Simulation summary

Within GGA-PBEsol, V3CP [Cmcm, #63] (-1% biaxial strain in the (001) plane) is found to have a volume of 10.9 A^3/atom.
Within GGA-PBEsol, Ca2ZnO3 [P-3m1, #164] is found to have a ΘD (elastic) of 478.5 K.